Calculated properties

r2SCAN with semicore states run on amorphous In-Ga-Zn oxide (In:Ga:Zn = 4:2:3), Zn atom (bonded to 4 O at 1.93 to 2.02 Å), defect-free, quenched sample 6 (remark: such values missed their lab check; a learned potential made the glass; the sign means little, as η is near 1) finished: ⁶⁷Zn quadrupole coupling C_Q (eQV_zz/h) = 14.2 MHz
r2SCAN+rVV10 run on (3-aminopropyl)triethoxysilane adsorbed on amorphous HfO2 with 6.7 OH per nm², intact molecule, surface coverage 0.42 nm^-2 (remark: not checked against measurements; one small patch, and a learned potential made the glass) finished: adsorption energy, negative when adsorption is favourable = -2.14 eV
ωB97M-V/SMD//B3LYP-D4 with no outer waters run on aqueous conversion of [Fe(OH)(H2O)5]⁺ (octahedral, quintet) to [Fe(OH)(H2O)4]⁺ (trigonal bipyramidal, quintet), liquid water as the balancing species (remark: not checked against measurements) finished: standard free energy change ΔG° at 25 °C = 3.5 kJ/mol
vdW-DF2 run on Hf(NMe2)4 adsorbed on TiN(111), with a full layer of O in the places of the next N, coverage 0.68 per nm², intact (remark: an idealized termination; a bond of the surface opens) finished: shortest bond from adsorbate N to surface Ti = 2.10 Å
transition-state theory on rev-vdW-DF2//r2SCAN+rVV10 run on amorphous WO3 with 4.1 OH per nm² (a model of tungsten's native oxide), reaction O-H* + HfCp(NMe2)3 → O-Hf(C5H5)(NMe2)2* + HNMe2 (HfCp(NMe2)3 = (cyclopentadienyl)tris(dimethylamido)hafnium), 1.46 nm² cell, gas at 10 Pa (remark: not checked against measurements; an upper limit; one patch of a glass that a learned potential made) finished: Arrhenius activation energy for desorption of the gaseous product at 250 °C = 0.64 eV, log10 of the first-order rate constant for desorption of the gaseous product in s⁻¹ at 250 °C = 12.3
r2SCAN with semicore states run on amorphous indium gallium zinc oxide with an atomic ratio of In:Ga:Zn = 1:3:6, Ga atom (bonded to 4 O at 1.80 to 1.90 Å), pristine, quenched model 4 (remark: such values missed their lab check; a learned potential made the glass) finished: ⁷¹Ga QCC (C_Q) = -15.2 MHz
B3LYP-D4/C-PCM run on first transition state in the aqueous cleavage of the Si-O bond of Si-OH at a corner of the cage Si4O6, whose other corners bear H (a cluster model of SiO2) by HF with H3O⁺, 3 further explicit waters, etchant at 1 mol/L, its parts already together, associative path; at this point: Si-F forms finished: Si-O bond distance (bond to the leaving group) = 1.622 Å, imaginary frequency magnitude = 156 cm-1, forming Si–F bond distance = 2.203 Å, attack angle relative to the bond to the leaving group = 80 degrees
optB88-vdW//rev-vdW-DF2 run on atomic N on O-precovered Mo(110) (10.7 O/nm²), A = 1.12 nm² (remark: the same calculation in rev-vdW-DF2 missed its lab check on clean surfaces; the layer rearranges into a higher form than its reference, and a lower one may exist; the layer has a lower arrangement that the search missed) finished: E_f (vs. NH3(g), H2(g)) = -0.69 eV, change in adsorption energy relative to the clean surface (positive = weaker binding) = 0.32 eV
DD-RSH-CAM run on zinc-blende carborundum, Ba_Si center finished: shortest Ba–C separation, defect charge +2 = 2.39 Å, off-center distance of the Ba dopant, charge state +2 = 0.01 Å, shortest Ba–C separation, defect charge +1 = 2.37 Å, off-center distance of the Ba dopant, charge state +1 = 0.16 Å, shortest Ba–C separation, defect charge 0 = 2.36 Å, off-center distance of the Ba dopant, charge state 0 = 0.18 Å
HSE06-D3(BJ)//r2SCAN+rVV10 run on fluorinated β-Ga2O3 (010) surface with an F coverage of 11.6 nm⁻², ligand transfer F* + GaCl3 → Cl* + GaFCl2, which hands Cl to a top Ga atom (originally bonded to 3 F and 2 O), cell area 1.37 nm² (remark: not checked against measurements; the surface is metastable, as it has a lower form) finished: adsorption energy before reaction (negative if bound) = -1.88 eV, reaction energy with products still adsorbed, relative to the separated reactants = -1.46 eV
ωB97M-V//r2SCAN+rVV10 run on hydroxylated bixbyite Y2O3(111) surface with a bridging OH density of 3.1 nm⁻², reaction OH* + EtSH → SEt* + H2O (surface group's replacement), surface supercell of 1.94 nm² (remark: not checked against measurements) finished: adsorption energy before reaction (negative if bound) = -0.75 eV
r2SCAN+rVV10 run on antipolar orthorhombic (Pbca) ZrO2 with Y on 6.25% of the cation sites and Ta on 6.25% of the cation sites, stress-free, one quasi-random Zr28Y2Ta2O64 cell finished: average Bader charge of Y = 2.25 e, average Bader charge of Zr = 2.69 e, average Bader charge of Ta = 3.04 e, average Bader charge of O = -1.34 e
r2SCAN + transition-state theory run on H at an interstitial site in low-density amorphous InGaZnO4, ρ = 5.53 g cm⁻³, N = 168 atoms, sample 5 (remark: a learned potential made the glass; the activation energy is too high, to judge by measurements) finished: log D (base 10, D in cm²/s) for the +1 charge state at 100 °C = -20.8, log D (base 10, D in cm²/s) for the +1 charge state at 200 °C = -16.8, log D (base 10, D in cm²/s) for the +1 charge state at 300 °C = -14.2, log D (base 10, D in cm²/s) for the +1 charge state at 400 °C = -12.3
DFT-r2SCAN run on 3C-SiC (space group F-43m) doped with 1.5×10²¹ cm⁻³ Al occupying 3.12% of the C sites, neutral dopants in a periodic supercell, undoped r2SCAN lattice parameters, without SOC (remark: not checked against measurements; one dopant per cell can't show mixed charge states) finished: free-carrier-to-dopant ratio n_free/N_dop (carriers in host bands) = 0.00
rev-vdW-DF2//r2SCAN+rVV10 run on dimer-reconstructed Si(100)-(2×1) surface with each dimer atom capped by one F, etch step F2(g) → F (on a further Si) + F (on its neighbour Ge and a further Si), with the surface's Ge-Si parted (the first reaction of F2 near the Si-Ge dimer bond of (*Ge)2(*GeF)SiF; Ge in place of three of the site's Si neighbours), cell area 1.18 nm² (remark: not checked against measurements) finished: adsorption energy before reaction (negative if bound) = -0.10 eV, energy of reaction, separated reactants to product = -5.62 eV
r2SCAN-D4//ωB97X-D3(BJ) run on electron-impact fragmentation of OsBr2 gas into the cation OsBr⁺ and the atomic anion Br⁻ (remark: not checked against measurements) finished: thermochemical onset at 0 K = 8.55 eV
PBE0-D4//rev-vdW-DF2 run on solid Si6Cl12 (SMILES Cl[Si]1(Cl)[Si](Cl)(Cl)[Si](Cl)(Cl)[Si](Cl)(Cl)[Si](Cl)(Cl)[Si]1(Cl)Cl), molecular crystal, space group C2/c, 2 formula units per primitive cell (remark: the same calculation in rev-vdW-DF2 missed its lab check on differences between like compounds) finished: static-lattice sublimation energy = 112.5 kJ/mol, ΔH_sub(298 K) = 107.6 kJ/mol, D4 dispersion contribution to the static sublimation energy = 136.1 kJ/mol
r2SCAN+rVV10 with PBEsol's Born charges and ε∞ run on (La, Sc) co-substituted perovskite SrTiO3 (2 La on Sr sites and 2 Sc on Ti sites per 8 formula units), one quasi-random cell, stress-free, space group Cc, pseudocubic axes a ≤ b ≤ c, single domain at 0 K and fixed strain (remark: this method missed its lab check; the cell is polar, so this may be a frozen ferroelectric's response; omits the quantum motion that keeps real SrTiO3 non-polar) finished: directionally averaged static relative permittivity εr = 77.3, total (electronic + ionic) dielectric constant along a = 74.3, static relative permittivity along the b axis = 74.3, static permittivity εc = 83.2
r2SCAN+rVV10//rev-vdW-DF2 run on NH3-covered Co/Si-terminated CoSi2(110), A = 1.21 nm² (remark: not checked against measurements; at best metastable in rev-vdW-DF2; a forced packing, past saturation; the program warned about an electronic state) finished: average binding energy per adsorbate at 7.4 per nm², with negative meaning bound = -0.27 eV
LAK + Boltzmann transport with a constant relaxation time run on GaLa3Br3 (Pm-3m), r2SCAN-relaxed structure (remark: the same calculation in r2SCAN missed its lab check on Hall coefficients for a constant mean free path; without dispersion, so weakly bound layers or chains may lie too far apart) finished: ordinary low-field Hall coefficient RH at 295 K (negative for electrons) = -5.12 ×10⁻¹⁰ m³/C
r2SCAN with semicore states run on amorphous indium gallium zinc oxide with an atomic ratio of In:Ga:Zn = 3:1:2, O atom (bonded to 3 In and 1 Zn at 2.14 to 2.20 Å), pristine, quenched model 6 (remark: such values missed their lab check; a learned potential made the glass) finished: ¹⁷O QCC (C_Q) = -1.43 MHz
r2SCAN+rVV10 run on amorphous Ta2O5 with 4.7 OH per nm², reaction [C4H12NSi]* + Ru(tmm)(CO)3 → [C4H12NSi]Ru(tmm)(CO)2* + CO (Ru(tmm)(CO)3 = tricarbonyl(trimethylenemethane)ruthenium) at a full inhibitor layer of bis(dimethylamino)dimethylsilane (bound by SiMe2(NMe2)2 + H* → SiC4H12N* + C2H7N; 3.1 per nm²), 1.27 nm² cell (remark: not checked against measurements; one patch of a glass that a learned potential made; the slab has a lower form) finished: reaction energy to the adsorbed products, relative to the separated reactants = 0.89 eV, energy of the separated products relative to the separated reactants = 1.11 eV
DFT-r2SCAN run on the Σ5 (210)[001] symmetric tilt grain boundary in fcc Ir, pulled along its normal at 0 K with the lateral lattice held, 30-site bicrystal 3.9 Å across at its narrowest with boundaries 13 Å apart, 450 eV cutoff (remark: not checked against measurements; a rearranged structure's, as it gave way in part first, so it may depend much on the loading steps; usually a few % past an instability) finished: ideal strength in tension, taken as the highest normal stress = 31.0 GPa
rev-vdW-DF2 run on O in place of one Si atom 2.3 Å below the Mo/Si-terminated tetragonal MoSi2(110) surface (remark: this method missed its lab check on pure metals) finished: E_sub (O from H2O(g) − H2(g), Si to Si(s)) = 3.26 eV, E_segr from a like site at 4.5 Å depth to this site (negative if exothermic) = -0.27 eV